Computed values

Formula; Case; Method; Remark; Electronic energy of the singlet state with respect to the triplet state [eV]
gaseous TeS; name: tellurium monosulfide; ωB97M-V//ωB97X-D3(BJ); the singlet is spin-contaminated, so the true gap is probably about twice this; 0.22
gaseous TiEtCl; name: chloro(ethyl)titanium; ωB97M-V//ωB97X-D3(BJ); the singlet is spin-contaminated, so the true gap is probably about twice this; 0.32
gaseous Sn(NMe2)⁻; triplet, anion of: (dimethylamido)tin; B2GP-PLYP-D3(BJ)//ωB97X-D3(BJ); the singlet is spin-contaminated, so the true gap is probably about twice this; 0.18
gaseous NiH(dmap); name: (1-dimethylamino-2-propoxo)hydridonickel; PBE0-D3(BJ)//ωB97X-D3(BJ); the singlet is spin-contaminated, so the true gap may differ much; 0.37
gaseous Ni(O)H⁺; triplet, rearranged, cation of: hydridooxonickel; B2GP-PLYP-D3(BJ)//ωB97X-D3(BJ); the singlet is spin-contaminated, so the true gap is probably about twice this; 0.51
gaseous TaBr4⁻; triplet, anion of: tantalum tetrabromide; r2SCAN-D4//ωB97X-D3(BJ); the singlet is spin-contaminated, so the true gap is probably about twice this; 0.33
gaseous ZrCl(OMe); name: chloro(methoxo)zirconium; ωB97M-V//ωB97X-D3(BJ); "the singlet is spin-contaminated, so the true gap may differ much; a ground state's spin is unsure"; 0.02
gaseous Ti(NEtMe)2; name: bis(ethylmethylamido)titanium; r2SCAN-D4//ωB97X-D3(BJ); the singlet is spin-contaminated, so the true gap is probably about twice this; 0.32
gaseous WCl2(NH2)⁺; triplet, cation of: amidodichlorotungsten; r2SCAN-D4//ωB97X-D3(BJ); "the singlet is spin-contaminated, so the true gap may differ much; a ground state's spin is unsure"; 0.07
gaseous TiHCl; name: chlorohydridotitanium; r2SCAN-D4//ωB97X-D3(BJ); the singlet is spin-contaminated, so the true gap is probably about twice this; 0.44
gaseous RhCl(NH2)⁺; triplet, cation of: amidochlororhodium; ωB97M-V//ωB97X-D3(BJ); the singlet is spin-contaminated, so the true gap is probably about twice this; 0.08
gaseous MoCp(OH)2⁻; triplet, anion of: (cyclopentadienyl)dihydroxomolybdenum; B2GP-PLYP-D3(BJ)//ωB97X-D3(BJ); -; 0.05
gaseous WCp(CO)⁺; triplet, cation of: carbonyl(cyclopentadienyl)tungsten; r2SCAN-D4//ωB97X-D3(BJ); the singlet is spin-contaminated, so the true gap is probably about twice this; 0.31
gaseous Zr(SH)⁺; triplet, cation of: (sulfanyl)zirconium; r2SCAN-D4//ωB97X-D3(BJ); the singlet is spin-contaminated, so the true gap is probably about twice this; 0.24
gaseous NbO(NH2); name: amidooxoniobium; r2SCAN-D4//ωB97X-D3(BJ); the singlet is spin-contaminated, so the true gap is probably about twice this; 0.18
gaseous MoCl2Br⁺; triplet, cation of: bromodichloromolybdenum; PBE0-D3(BJ)//ωB97X-D3(BJ); the singlet is spin-contaminated, so the true gap is probably about twice this; 0.28
gaseous Se(OMe)⁺; triplet, cation of: methoxoselenium; PBE0-D3(BJ)//ωB97X-D3(BJ); the singlet is spin-contaminated, so the true gap is probably about twice this; 0.27
gaseous NiCl⁺; triplet, cation of: nickel monochloride; r2SCAN-D4//ωB97X-D3(BJ); the singlet is spin-contaminated, so the true gap is probably about twice this; 0.62
gaseous WH2Cl2; name: dichlorodihydridotungsten; ωB97M-V//ωB97X-D3(BJ); the singlet is spin-contaminated, so the true gap is probably about twice this; 0.27
gaseous Co(CO)⁻; triplet, anion of: carbonylcobalt; PBE0-D3(BJ)//ωB97X-D3(BJ); the singlet is spin-contaminated, so the true gap is probably about twice this; 0.26
gaseous NiCl2(C2H4); name: dichloro(ethylene)nickel; r2SCAN-D4//ωB97X-D3(BJ); the singlet is spin-contaminated, so the true gap may differ much; 0.21
gaseous CrOCl3⁻; triplet, anion of: trichlorooxochromium; PBE0-D3(BJ)//ωB97X-D3(BJ); the singlet is spin-contaminated, so the true gap is probably about twice this; 0.46
gaseous PdS; name: palladium monosulfide; r2SCAN-D4//ωB97X-D3(BJ); the singlet is spin-contaminated, so the true gap is probably about twice this; 0.53
gaseous ZrCpBr2⁻; triplet, anion of: dibromo(cyclopentadienyl)zirconium; r2SCAN-D4//ωB97X-D3(BJ); "the singlet is spin-contaminated, so the true gap may differ much; a ground state's spin is unsure"; 0.15